Calculated properties

When Li₂RhAl [F4̄3m] is calculated with PBEsol (remark: not checked against measurements), the square of the Drude plasma energy, (ħω_p)² is 43.2 eV².